DFT results

clean Si(111)-2×2 with adatoms, reaction GeH4(g) → GeH3* + H* (dissociative adsorption; GeH3 goes to the Si adatom and H to the Si rest atom) at an adatom and the nearest rest atom (bare Si and bare Si), 1.54 nm² cell; rev-vdW-DF2//r2SCAN+rVV10 (remark: r2SCAN+rVV10 missed its lab check on barriers); activation barrier (from the adsorbed state) 0.77 eV; transition-state energy (relative to the separated reactants) 0.49 eV; reverse barrier 2.22 eV; overall barrier (largest rise from any state to a later one) 0.77 eV
clean Si(001)-2x1, reaction PH3(g) → PH2* + H* (dissociative adsorption) at neighbouring atoms of two dimers in one row (bare Ge and bare Ge), 2.36 nm² surface cell; HSE06-D3(BJ)//r2SCAN+rVV10 (remark: r2SCAN+rVV10 missed its lab check on barriers; a higher saddle may lie on the way; the adsorbed state is at another site; the path was followed in a higher electronic state); activation barrier (from the adsorbed state) 1.19 eV
amorphous SiO2 with 4.1 OH per nm², etch step (*O)2SiF2 + HCl(g) → (*O)SiClF2 + *OH (HCl breaking the Si-O back bond; once the site has reacted with 1 HF), at a site where one Si atom starts bonded to F at 1.57, F at 1.57, O at 1.61, O at 1.61 Å, 1.45 nm² cell; ωB97M-V//r2SCAN+rVV10 with a CCSD(T) cluster correction (remark: r2SCAN+rVV10 missed its lab check on barriers; one patch of a glass that a learned potential made; one site of one small amorphous model; the surface is metastable, as it has a lower form); activation barrier (from the adsorbed state) 1.56 eV; transition-state energy (relative to the separated reactants) 1.16 eV; reverse barrier 1.05 eV
LaF₃ (0001), ligand transfer F* + Si(CH3)4 → CH3* + SiF(CH3)3, which hands CH3 to a top La atom (originally bonded to 9 F), 1.33 nm² surface cell; HSE06-D3(BJ)//r2SCAN+rVV10 (remark: r2SCAN+rVV10 missed its lab check on barriers); activation barrier (from the adsorbed state) 2.13 eV; transition-state energy (relative to the separated reactants) 1.53 eV
amorphous Si3N4 with 4.3 NH2 and 4.3 NH per nm², etch step (*N)3Si(NH2) + H2O(g) → (*N)2Si(NH2)(OH) + *NH (H2O breaking the Si-N back bond), at the Si that starts bonded to N at 1.72, N at 1.75, N at 1.77 and N at 1.77 Å, whose 1.77 Å bond breaks, 1.16 nm² cell; rev-vdW-DF2//r2SCAN+rVV10 (remark: r2SCAN+rVV10 missed its lab check on barriers; a lower path may exist; its edge-sharing tetrahedra may be unusually reactive; one patch of a glass that a learned potential made; one site of one small amorphous model; the surface is metastable, as it has a lower form); activation barrier (from the adsorbed state) 2.27 eV; transition-state energy (relative to the separated reactants) 1.60 eV; reverse barrier 0.77 eV
Ge(100)-(2×1), with one H on each dimer atom, etch step (*Ge)2(*GeH)GeH + CF3(g) → (*Ge)2(*GeH)Ge• + CHF3(g) (CF3• taking H), 1.28 nm² cell; r2SCAN+rVV10 (remark: this method missed its lab check on barriers; no saddle was found; semilocal DFT tends to lower or remove radicals' barriers); activation barrier (from the start of the path) 0.00 eV; overall barrier (largest rise from any state to a later one, desorption included) 0.18 eV
fully OH-covered 4H-SiC(0001) with one OH on each top Si site, reaction O-H* + MoOCl4 → O-MoOCl3* + HCl, 0.98 nm² supercell; HSE06-D3(BJ)//r2SCAN+rVV10 (remark: r2SCAN+rVV10 missed its lab check on barriers; a higher saddle may lie on the way; an electron probably moves on adsorption; its electronic state is in doubt; on the hexagonally stacked one of this polytype's two terraces); activation barrier (from the adsorbed state) 1.18 eV
bare Ru(0001), reaction [C2H2O2]H* + RuO4 → [C2H2O2]ORuO2(OH)* at a full inhibitor layer of acetic acid (bound by AcOH → C2H3O2* + ½ H2; 7.6 per nm²), 1.57 nm² cell; rev-vdW-DF2//r2SCAN+rVV10 (remark: not checked against measurements; from a constrained structure, not a true saddle; the adsorbed precursor is ionized, so this holds only at about one per cell); activation barrier (from the adsorbed state) 1.34 eV